Relaxed structures from a DFT study of N on C's site at the Lomer edge dislocation in C (Fd-3m)

They can include metastable forms and reference structures, such as a clean host or a free molecule. Learned potentials proposed many of the starting structures, and made any amorphous part.

The defect in the dipole's cell (C559N, charge +1), relaxed in r2SCAN:
560
Lattice="12.608 -12.6352 -1.2587 12.6073 12.6352 1.2585 0 0 10.0687" pbc="T T T"
C 12.603 -11.274 -0.001
C 13.978 -10.379 -0.001
C 11.467 -10.335 -0.001
C 12.908 -7.666 -0.001
C 15.445 -7.687 -0.001
C 7.974 -7.567 -0.001
C 10.435 -7.631 -0.001
C 11.686 -6.757 -0.001
C 14.19 -6.77 -0.001
C 16.753 -6.781 -0.001
C 6.722 -6.732 -0.001
C 9.223 -6.74 -0.001
C 5.481 -4.229 -0.001
C 7.963 -4.229 -0.001
C 10.398 -4.131 -0.001
C 12.866 -4.07 -0.001
C 15.412 -4.032 -0.001
C 18.017 -3.971 -0.001
C 20.643 -3.971 -0.001
C 6.722 -3.431 -0.001
C 4.309 -3.302 -0.001
C 9.134 -3.302 -0.001
C 11.558 -3.19 -0.001
C 14.064 -3.148 -0.001
C 16.65 -3.087 -0.001
C 22.01 -3.089 -0.001
C 19.33 -2.999 -0.001
C 5.922 -0.846 -0.001
C 7.522 -0.846 -0.001
C 0.979 -0.472 0
C 3.493 -0.545 -0.001
C 9.95 -0.545 -0.001
C 12.465 -0.473 0
C 14.999 -0.424 0
C 23.658 -0.425 -0.001
C 17.6 -0.306 0.006
C 21.049 -0.315 0
C 12.463 -12.16 1.258
C 14.064 -9.485 1.258
C 11.558 -9.443 1.258
C 12.866 -8.562 1.258
C 15.412 -8.6 1.258
C 10.399 -8.501 1.257
C 6.722 -5.897 1.258
C 9.222 -5.893 1.258
C 11.686 -5.874 1.258
C 14.189 -5.862 1.258
C 16.752 -5.852 1.258
C 19.33 -5.847 1.258
C 5.468 -5.064 1.258
C 7.975 -5.065 1.258
C 10.435 -5.001 1.258
C 12.908 -4.966 1.258
C 15.446 -4.945 1.258
C 18.035 -4.904 1.258
C 6.722 -2.623 1.258
C 4.375 -2.436 1.258
C 9.068 -2.437 1.258
C 11.468 -2.297 1.258
C 13.978 -2.253 1.258
C 16.581 -2.183 1.258
C 22.077 -2.185 1.258
C 19.333 -2.076 1.258
C 5.636 -1.673 1.258
C 7.808 -1.673 1.258
C 3.313 -1.432 1.258
C 10.13 -1.433 1.258
C 12.605 -1.359 1.258
C 15.14 -1.309 1.258
C 23.518 -1.309 1.258
C 17.776 -1.189 1.258
C 20.881 -1.191 1.258
C 5.166 1.19 1.258
C 8.277 1.19 1.258
C 2.531 1.311 1.258
C 10.913 1.31 1.258
C 13.451 1.361 1.258
C 15.929 1.43 1.258
C 22.734 1.434 1.258
N 18.244 1.685 1.258
C 20.409 1.673 1.258
C 6.721 2.076 1.258
C 3.974 2.186 1.258
C 9.469 2.186 1.258
C 12.074 2.256 1.258
C 14.586 2.304 1.258
C 16.979 2.445 1.258
C 21.673 2.441 1.258
C 19.328 2.623 1.258
C 5.426 4.906 1.258
C 8.016 4.906 1.258
C 10.606 4.948 1.258
C 13.143 4.97 1.258
C 15.616 5.005 1.258
C 18.075 5.071 1.258
C 6.721 5.848 1.258
C 9.298 5.854 1.258
C 11.861 5.865 1.258
C 14.364 5.878 1.258
C 16.827 5.898 1.258
C 15.652 8.505 1.258
C 10.639 8.602 1.258
C 13.185 8.566 1.258
C 14.492 9.446 1.258
C 11.986 9.487 1.258
C 12.605 -11.273 2.517
C 13.979 -10.379 2.516
C 11.469 -10.335 2.517
C 12.908 -7.666 2.516
C 15.445 -7.687 2.516
C 7.973 -7.568 2.516
C 10.435 -7.631 2.516
C 11.686 -6.758 2.516
C 14.19 -6.77 2.516
C 16.753 -6.781 2.516
C 6.722 -6.733 2.516
C 9.222 -6.741 2.515
C 5.481 -4.229 2.517
C 7.963 -4.229 2.517
C 10.398 -4.131 2.516
C 12.866 -4.07 2.516
C 15.412 -4.032 2.516
C 18.017 -3.971 2.516
C 20.643 -3.971 2.516
C 6.722 -3.431 2.517
C 4.309 -3.302 2.517
C 9.134 -3.303 2.517
C 11.558 -3.19 2.516
C 14.064 -3.148 2.516
C 16.65 -3.087 2.516
C 22.01 -3.089 2.517
C 19.33 -2.999 2.517
C 5.922 -0.846 2.517
C 7.522 -0.846 2.517
C 0.979 -0.472 2.517
C 3.493 -0.545 2.517
C 9.95 -0.545 2.516
C 12.465 -0.473 2.516
C 14.999 -0.424 2.516
C 23.658 -0.425 2.516
C 17.6 -0.306 2.51
C 21.049 -0.315 2.516
C 4.998 0.313 2.517
C 8.445 0.313 2.517
C 2.39 0.427 2.517
C 11.053 0.427 2.517
C 13.588 0.475 2.517
C 16.102 0.549 2.518
C 22.557 0.549 2.517
C 18.536 0.841 2.53
C 20.128 0.85 2.518
C 6.721 2.999 2.517
C 4.041 3.09 2.517
C 9.402 3.09 2.517
C 11.987 3.15 2.517
C 14.493 3.193 2.517
C 16.921 3.306 2.521
C 21.741 3.305 2.517
C 19.322 3.432 2.52
C 5.409 3.972 2.517
C 8.034 3.972 2.517
C 10.639 4.035 2.516
C 13.184 4.073 2.516
C 15.651 4.134 2.514
C 18.087 4.236 2.517
C 20.569 4.23 2.513
C 16.828 6.744 2.517
C 9.299 6.783 2.517
C 11.861 6.773 2.517
C 14.365 6.761 2.516
C 15.615 7.635 2.516
C 8.016 7.731 2.517
C 10.605 7.69 2.517
C 13.143 7.669 2.516
C 14.582 10.338 2.516
C 12.072 10.382 2.517
C 13.445 11.276 2.516
C 12.464 -12.16 3.775
C 14.064 -9.485 3.775
C 11.559 -9.443 3.775
C 12.866 -8.562 3.775
C 15.412 -8.6 3.775
C 10.399 -8.501 3.775
C 6.722 -5.898 3.775
C 9.222 -5.893 3.775
C 11.686 -5.875 3.775
C 14.19 -5.862 3.775
C 16.752 -5.852 3.775
C 19.33 -5.847 3.775
C 5.468 -5.064 3.775
C 7.975 -5.065 3.775
C 10.435 -5.002 3.775
C 12.908 -4.966 3.775
C 15.446 -4.945 3.775
C 18.035 -4.904 3.775
C 6.722 -2.623 3.775
C 4.375 -2.436 3.775
C 9.068 -2.437 3.775
C 11.468 -2.297 3.775
C 13.979 -2.253 3.775
C 16.583 -2.181 3.773
C 22.077 -2.184 3.775
C 19.332 -2.074 3.775
C 5.636 -1.673 3.775
C 7.808 -1.673 3.775
C 3.313 -1.433 3.775
C 10.13 -1.433 3.775
C 12.605 -1.359 3.775
C 15.14 -1.308 3.775
C 23.518 -1.308 3.775
C 17.779 -1.185 3.776
C 20.883 -1.189 3.776
C 5.166 1.19 3.775
C 8.277 1.19 3.775
C 2.532 1.311 3.775
C 10.911 1.311 3.775
C 13.446 1.362 3.775
C 15.919 1.436 3.777
C 22.738 1.435 3.775
C 18.242 1.682 3.776
C 20.416 1.678 3.778
C 6.721 2.076 3.775
C 3.974 2.186 3.775
C 9.468 2.186 3.775
C 12.072 2.256 3.775
C 14.582 2.3 3.776
C 16.98 2.439 3.777
C 21.676 2.44 3.775
C 19.33 2.627 3.779
C 5.426 4.906 3.775
C 8.016 4.906 3.775
C 10.606 4.948 3.775
C 13.143 4.969 3.775
C 15.617 5.004 3.775
C 18.076 5.07 3.777
C 6.721 5.848 3.775
C 9.298 5.854 3.775
C 11.861 5.865 3.775
C 14.365 5.877 3.774
C 16.828 5.897 3.775
C 15.652 8.505 3.775
C 10.639 8.602 3.775
C 13.185 8.566 3.775
C 14.492 9.446 3.775
C 11.986 9.487 3.775
C 12.605 -11.273 5.034
C 13.979 -10.379 5.034
C 11.469 -10.335 5.034
C 12.908 -7.666 5.034
C 15.445 -7.687 5.034
C 7.975 -7.566 5.034
C 10.435 -7.631 5.034
C 11.686 -6.758 5.034
C 14.19 -6.77 5.034
C 16.753 -6.781 5.034
C 6.722 -6.733 5.034
C 9.223 -6.74 5.034
C 5.481 -4.229 5.034
C 7.963 -4.229 5.034
C 10.398 -4.132 5.034
C 12.866 -4.07 5.034
C 15.412 -4.031 5.033
C 18.017 -3.97 5.033
C 20.642 -3.971 5.033
C 6.722 -3.432 5.034
C 4.309 -3.303 5.034
C 9.134 -3.303 5.034
C 11.558 -3.19 5.034
C 14.064 -3.147 5.034
C 16.651 -3.087 5.033
C 22.01 -3.088 5.034
C 19.329 -2.998 5.034
C 5.922 -0.846 5.034
C 7.521 -0.846 5.034
C 0.979 -0.472 5.034
C 3.493 -0.545 5.034
C 9.95 -0.545 5.034
C 12.464 -0.473 5.034
C 14.998 -0.424 5.034
C 23.66 -0.424 5.034
C 17.606 -0.31 5.034
C 21.054 -0.311 5.034
C 4.998 0.313 5.034
C 8.445 0.313 5.034
C 2.391 0.427 5.034
C 11.052 0.427 5.034
C 13.586 0.475 5.034
C 16.1 0.548 5.035
C 22.558 0.548 5.034
C 18.532 0.845 5.034
C 20.131 0.848 5.035
C 6.721 2.999 5.034
C 4.041 3.09 5.034
C 9.402 3.09 5.034
C 11.987 3.15 5.034
C 14.492 3.193 5.034
C 16.916 3.308 5.035
C 21.742 3.306 5.034
C 19.329 3.437 5.036
C 5.409 3.972 5.034
C 8.034 3.972 5.034
C 10.639 4.035 5.034
C 13.184 4.073 5.034
C 15.651 4.134 5.034
C 18.088 4.234 5.034
C 20.57 4.233 5.034
C 16.828 6.744 5.034
C 9.299 6.783 5.034
C 11.861 6.773 5.034
C 14.365 6.761 5.033
C 15.615 7.634 5.033
C 8.016 7.731 5.034
C 10.605 7.69 5.034
C 13.143 7.669 5.033
C 14.582 10.338 5.034
C 12.072 10.382 5.034
C 13.445 11.276 5.034
C 12.464 -12.16 6.292
C 14.064 -9.485 6.292
C 11.559 -9.443 6.292
C 12.866 -8.562 6.292
C 15.412 -8.6 6.292
C 10.399 -8.501 6.292
C 6.722 -5.898 6.292
C 9.222 -5.893 6.293
C 11.686 -5.874 6.292
C 14.19 -5.861 6.292
C 16.753 -5.852 6.292
C 19.33 -5.846 6.292
C 5.468 -5.064 6.292
C 7.975 -5.065 6.293
C 10.435 -5.002 6.293
C 12.908 -4.966 6.292
C 15.446 -4.944 6.292
C 18.035 -4.904 6.292
C 6.722 -2.623 6.292
C 4.375 -2.436 6.292
C 9.068 -2.437 6.292
C 11.468 -2.297 6.292
C 13.979 -2.253 6.292
C 16.583 -2.183 6.292
C 22.077 -2.184 6.292
C 19.331 -2.074 6.292
C 5.636 -1.673 6.292
C 7.808 -1.673 6.292
C 3.313 -1.433 6.292
C 10.13 -1.433 6.292
C 12.605 -1.359 6.292
C 15.14 -1.308 6.292
C 23.519 -1.308 6.292
C 17.776 -1.189 6.292
C 20.885 -1.188 6.292
C 5.166 1.19 6.292
C 8.277 1.19 6.292
C 2.532 1.311 6.292
C 10.911 1.311 6.292
C 13.445 1.362 6.292
C 15.92 1.436 6.292
C 22.739 1.436 6.292
C 18.243 1.679 6.292
C 20.416 1.677 6.292
C 6.721 2.075 6.292
C 3.974 2.186 6.292
C 9.468 2.186 6.292
C 12.072 2.256 6.292
C 14.582 2.3 6.292
C 16.982 2.439 6.292
C 21.676 2.44 6.292
C 19.33 2.626 6.292
C 5.426 4.906 6.292
C 8.016 4.906 6.292
C 10.605 4.948 6.292
C 13.143 4.969 6.292
C 15.616 5.005 6.292
C 18.075 5.07 6.292
C 6.721 5.848 6.292
C 9.298 5.854 6.292
C 11.861 5.865 6.292
C 14.365 5.878 6.292
C 16.828 5.896 6.292
C 15.652 8.504 6.292
C 10.639 8.603 6.292
C 13.185 8.565 6.292
C 14.492 9.446 6.292
C 11.987 9.487 6.292
C 16.1 0.548 7.55
C 20.131 0.848 7.549
C 16.916 3.308 7.549
C 19.329 3.437 7.549
C 18.088 4.234 7.55
C 12.605 -11.273 7.551
C 13.979 -10.379 7.551
C 11.469 -10.335 7.551
C 12.908 -7.666 7.551
C 15.445 -7.687 7.551
C 7.973 -7.568 7.552
C 10.435 -7.631 7.551
C 11.686 -6.758 7.551
C 14.19 -6.77 7.551
C 16.753 -6.781 7.551
C 6.722 -6.733 7.551
C 9.222 -6.741 7.552
C 5.481 -4.229 7.551
C 7.963 -4.229 7.551
C 10.399 -4.131 7.551
C 12.866 -4.069 7.551
C 15.413 -4.031 7.551
C 18.018 -3.97 7.551
C 20.642 -3.971 7.551
C 6.722 -3.431 7.551
C 4.309 -3.302 7.551
C 9.134 -3.303 7.551
C 11.558 -3.189 7.551
C 14.064 -3.147 7.551
C 16.651 -3.086 7.551
C 22.01 -3.088 7.551
C 19.329 -2.998 7.55
C 5.922 -0.846 7.551
C 7.521 -0.846 7.551
C 0.979 -0.472 7.551
C 3.493 -0.545 7.551
C 9.95 -0.545 7.551
C 12.464 -0.473 7.551
C 14.998 -0.424 7.551
C 23.66 -0.424 7.551
C 17.606 -0.31 7.55
C 21.054 -0.311 7.55
C 4.998 0.313 7.551
C 8.445 0.313 7.551
C 2.391 0.427 7.551
C 11.052 0.427 7.551
C 13.586 0.475 7.551
C 22.558 0.548 7.55
C 18.532 0.845 7.551
C 6.721 2.999 7.551
C 4.041 3.09 7.551
C 9.402 3.09 7.551
C 11.987 3.15 7.551
C 14.492 3.193 7.55
C 21.742 3.306 7.55
C 5.409 3.972 7.551
C 8.034 3.972 7.551
C 10.639 4.035 7.551
C 13.184 4.073 7.551
C 15.651 4.134 7.551
C 20.57 4.233 7.551
C 16.828 6.744 7.551
C 9.299 6.783 7.551
C 11.861 6.773 7.551
C 14.365 6.761 7.551
C 15.615 7.634 7.551
C 8.016 7.731 7.551
C 10.605 7.69 7.551
C 13.143 7.669 7.551
C 14.583 10.338 7.551
C 12.072 10.382 7.551
C 13.446 11.276 7.551
C 12.463 -12.16 8.809
C 14.064 -9.485 8.809
C 11.558 -9.443 8.809
C 12.866 -8.562 8.809
C 15.412 -8.6 8.809
C 10.399 -8.501 8.81
C 6.722 -5.897 8.809
C 9.222 -5.893 8.81
C 11.686 -5.874 8.809
C 14.19 -5.862 8.809
C 16.753 -5.852 8.809
C 19.33 -5.847 8.809
C 5.468 -5.064 8.809
C 7.975 -5.064 8.81
C 10.435 -5.001 8.809
C 12.908 -4.966 8.809
C 15.446 -4.945 8.809
C 18.035 -4.904 8.809
C 6.722 -2.623 8.809
C 4.375 -2.436 8.809
C 9.068 -2.437 8.809
C 11.468 -2.297 8.809
C 13.979 -2.253 8.81
C 16.583 -2.181 8.811
C 22.077 -2.184 8.81
C 19.332 -2.074 8.809
C 5.636 -1.673 8.809
C 7.808 -1.673 8.809
C 3.313 -1.432 8.81
C 10.13 -1.433 8.809
C 12.605 -1.359 8.809
C 15.14 -1.308 8.809
C 23.518 -1.308 8.809
C 17.779 -1.185 8.808
C 20.883 -1.189 8.808
C 5.166 1.19 8.809
C 8.277 1.19 8.809
C 2.532 1.311 8.809
C 10.911 1.311 8.809
C 13.446 1.362 8.809
C 15.919 1.436 8.808
C 22.738 1.435 8.809
C 18.242 1.682 8.808
C 20.416 1.678 8.806
C 6.721 2.076 8.809
C 3.974 2.186 8.809
C 9.468 2.186 8.809
C 12.072 2.256 8.809
C 14.582 2.3 8.809
C 16.98 2.439 8.807
C 21.676 2.44 8.809
C 19.33 2.627 8.806
C 5.426 4.906 8.809
C 8.016 4.906 8.809
C 10.606 4.948 8.809
C 13.143 4.969 8.809
C 15.617 5.004 8.809
C 18.076 5.07 8.808
C 6.721 5.848 8.809
C 9.298 5.854 8.809
C 11.861 5.865 8.81
C 14.365 5.877 8.81
C 16.828 5.897 8.81
C 15.652 8.505 8.809
C 10.639 8.603 8.81
C 13.185 8.566 8.809
C 14.492 9.446 8.809
C 11.986 9.487 8.809
C 4.998 0.313 10.068
C 8.445 0.313 10.068
C 2.39 0.427 10.068
C 11.053 0.427 10.068
C 13.588 0.475 10.068
C 16.102 0.549 10.066
C 22.557 0.549 10.068
C 18.536 0.841 10.054
C 20.128 0.851 10.067
C 6.721 2.999 10.068
C 4.041 3.09 10.068
C 9.402 3.09 10.068
C 11.987 3.15 10.068
C 14.493 3.193 10.067
C 16.921 3.306 10.064
C 21.741 3.305 10.068
C 19.322 3.432 10.065
C 5.409 3.972 10.068
C 8.034 3.972 10.068
C 10.639 4.035 10.068
C 13.184 4.073 10.068
C 15.651 4.134 10.07
C 18.087 4.236 10.068
C 20.569 4.23 10.072
C 16.828 6.744 10.068
C 9.299 6.783 10.068
C 11.861 6.773 10.068
C 14.365 6.761 10.068
C 15.615 7.635 10.068
C 8.016 7.731 10.068
C 10.605 7.69 10.068
C 13.143 7.669 10.068
C 14.582 10.339 10.068
C 12.072 10.382 10.068
C 13.445 11.276 10.068
